Formula  Symmetry  Functional  Ionization potential (IP) [eV]
aragonite CaCO₃(102) surface  Pnma  DFT (r2SCAN)  5.89